Calculated properties

Formula	Symmetry	Functional	Remark	Result	measured
hexagonal tellurium trioxide	P6_322	r²SCAN	-	onset of strong absorption (10 per μm) 3.296 eV; reflectance at 589 nm 14.71 %; refractive index at 589 nm 2.221; extinction coefficient at 589 nm 0.203; refractive index at 193 nm 2.111	-
Al2Ga2N2PAs	Cm	GGA-PBEsol	-	volume 15.5 Å³/atom	-
cubic Sr2Au6In	Fm-3m	vdW-DF-cx	doubtful	density of states within about 0.2 eV of the Fermi level 0.244 states/eV per atom	-
tetragonal Ti2Ni4SnGa	P4/mmm	LDA	-	volume 12.9 Å³/atom	-
orthorhombic Ca2Hf2S3O3	Fmm2	r²SCAN	doubtful	hole mass (harmonic mean over directions) 0.780 m_e	-
rhombohedral AgSb2S4	R-3m	SCAN+rVV10	doubtful: the reference from which the result counts may be unsound	formation energy -0.24 eV/atom	-
tetragonal BaYFeNiO5	P4mm	HSE	doubtful	largest spin moment on one atom 4.126 μB	-
triclinic Ag2GeS3	P1	SOGGA	doubtful: it includes the strain energy of another functional's geometry	formation energy -0.09 eV/atom	Ag2GeS3 (Cmc21): formation enthalpy = -198 kJ/mol (298 K, EMF)